When La2MgAl3 [P63/mmc] is calculated with r²SCAN, the density of states at the Fermi level is 0.47 per eV per atom.
We ran r²SCAN on TaCo4Zn [F-43m] and found that its density of states at the Fermi level is 1.04 per eV per atom.
When SrRu2BP [I4mm] is calculated with r²SCAN, the density of states at the Fermi level is 0.22 per eV per atom.
We ran r²SCAN+rVV10 on Ba4N2F [R-3m] and found that its density of states at the Fermi level is 0.33 per eV per atom.